Computed values

Q: What does r2SCAN+rVV10 give for the reaction SiH2* → SiH* + H* (decomposition of an adsorbed fragment; the group's H moves to a surface Ge atom that is bonded to its site) bridging neighbouring atoms of two dimers in one row (Ge and Ge) on otherwise clean Ge(001)-2×1, strained by −3.0% in its plane (2.41 nm² cell) (remark: not checked against measurements)?
A: The ΔEr (product at best site found) is -0.20 eV.

Task: estimate the r²SCAN result for an In atom (bonded to 5 O; 2.96 Å from the defect) at interstitial H (charge -1; as H on metal; nearest metals Zn at 1.7 Å, Zn at 1.8 Å, In at 3.0 Å, Ga at 3.0 Å and In at 3.2 Å) in amorphous In-Ga-Zn oxide (In:Ga:Zn = 2:1:2) (remark: not checked against measurements; a learned potential made the glass; usually not the lowest form at this charge; without the cell's charged background, about 0.2 eV higher per unit of positive charge; with the core hole its sign may differ).
Answer: initial-state In 1s binding energy relative to the average for indium in the defect-free film 0.39 eV and In 1s BE shift (initial state only, same atom, defective minus pristine) 0.08 eV

Task: estimate the HISS result for an Al vacancy near the interface of Si3N4 on the polar faces of Al0.25Ga0.75N (3.9 Å into the Al0.25Ga0.75N from interface 2, the N face, (000-1), of Al0.25Ga0.75N against Si3N4, at a site bonded to 4 N) (remark: one site in one model; the same calculation in HSE06 missed its lab check).
Answer: thermodynamic charge-state transition energy (+1/0) from the valence band top of Al₀.₂₅Ga₀.₇₅N 1.42 eV and thermodynamic charge-state transition energy (0/-1) from the valence band top of Al₀.₂₅Ga₀.₇₅N 2.02 eV

Task: estimate the r2SCAN on HSE06 geometries result for sulfur substituting for nitrogen neighboring beryllium substituting for aluminum in w-aluminum nitride (charge +1, spin 1/2, about Cs symmetry, nucleus: Al with 4 N at 1.89 to 1.90 Å, 2.85 Å from the atom with the most spin) (remark: the isotropic part lacks core polarization).
Answer: isotropic hyperfine parameter a for ²⁷Al 6.96 MHz and ²⁷Al anisotropic hyperfine constant b (A∥ = a + 2b) 0.40 MHz

Q: What does r2SCAN+rVV10 give for a single Cu adatom on the Os(0001) surface?
A: The nearest-neighbor Os distance at the lowest-energy site is 2.50 angstrom, the had at the global-minimum site (zero at the clean surface's outermost atom) is 1.91 angstrom, the Bader charge at the most stable site is 0.15 e, the adatom local spin magnetic moment, magnitude, by Hirshfeld analysis at the energetically most favourable site is 0.00 μB and the ΔE(hcp − fcc) is -0.053 eV.

Q: What does GGA-PBEsol give for the band of the N-H stretch of weakly hydrogen-bonded NH bonded to three Ti (4 modes per cell) at the reacting site after the step N-H* + MoO2Cl2 → N-MoO2Cl* + HCl on TiN(111), with a full layer of NH in the places of the next N (0.9 nm² cell) (remark: not checked against measurements; an idealized termination; the product may have lower forms)?
A: The IR intensity per cell with the field normal to the surface is 61 km/mol.

Q: What does RPBE ΔSCF on r2SCAN+rVV10 geometries give for a C atom (in C8H10O2Ru; bonded to 3 H and C; one of 2 alike) of the adsorbed product of the step Ru(dmbd)(CO)3 → Ru(dmbd)(CO)2* + CO* (dmbd = 2,3-dimethylbutadiene) on Pt(111) with a quarter monolayer of O adsorbed at fcc hollows in a (2×2) pattern (coverage 0.94 per nm²) (remark: its lab check passed, but had no case like this; the program warned about the relaxation's electronic state; the product may have lower forms)?
A: The EB(C 1s) (EF = 0, calibrated to one experimental line) is 284.51 eV.

Q: What does rev-vdW-DF2 give for (2,4-dimethylpentadienyl)(ethylcyclopentadienyl)ruthenium adsorbed on bare W(110) (coverage 0.88 per nm², intact) (remark: partly dissociated, with a bond stretched by over 18%)?
A: The shortest adsorbate–surface Ru–W distance is 2.48 angstrom.